Li4Ba3As4 (space group Immm, #71) / r2SCAN meta-GGA / electron effective mass m*: 0.46 m_e
LaGeSe3 (space group P2_1/c, #14) / r2SCAN+rVV10 / electron effective mass m*: 0.80 m_e
La2Zr2O5S2 (space group I4/mmm) / r2SCAN meta-GGA / electron effective mass m*: 0.70 m_e
Tl2PaTaO6 (space group Fm-3m, #225) / r2SCAN meta-GGA / electron effective mass m*: 8.60 m_e